DFT results

According to PBE, the B20 RuGe(001) surface (7.2 Å thick film) (remark: doubtful: it includes the strain energy of another functional's geometry) has a surface energy of 1.6 J/m2.
At the PBE level, In3Ga3AsSb5 (Cm) shows an energy of mixing from Ga6AsSb5 and In6AsSb5 in the Cm structure of 10.73 meV/atom.
At the PBE level, the rhombohedral antimony(11-20) surface (4.4 Å thick film) shows a density of states within about 0.2 eV of the Fermi level of 0.311 states/eV per atom.
According to r2SCAN, Hf5CPN3 (#8) has a formation energy of -1.5 eV/atom.
According to LDA, a neutral Ni antisite on the Zr site in Ni3Zr3Sb4 (#220) (40-atom supercell, elemental reference states) (remark: doubtful: it includes the strain energy of another functional's geometry) has a formation energy of 4.1 eV.
According to PBE, the ordered HgS0.5Se0.5(11-20) surface (#156) (6.5 Å thick film) has a surface energy of 0.1 J/m2.
At the PBEsol level, substitutional W on the Ta site in LiNbO3-type lithium tantalate (1/8 substitution) shows a lattice constant a of 5.148 Å, a lattice constant c of 13.75 Å, a mean distance from the doped site to its 6 nearest neighbours of 1.947 Å and a change in volume per atom of -0.060 %.
According to PBEsol, the EuGeN2(11-20) surface (#156) (3.5 Å thick film) has a computed band gap of 0.0 eV.
At the LDA level, a neutral S antisite on the Se site (site 1 of 4) in W3NbS4Se4 (#6) (24-atom supercell) (remark: doubtful) shows a density of states within about 0.4 eV of the Fermi level of 0.251 states/eV per atom.
According to PBE, FeRuSr2O6 (#225) (remark: not the ground state; doubtful) has a density of states within about 0.4 eV of the Fermi level of 0.462 states/eV per atom.
At the RPBE level, In3TiO6 (#146) shows a magnetic moment of 0.1 μB/atom.
According to PBEsol, substitutional N on the O site (site 7 of 8) in WMoZr2O10 (#8) (10% N doping) has a net spin moment of the cell of 1 μB and a largest spin moment on one atom of 0.404 μB.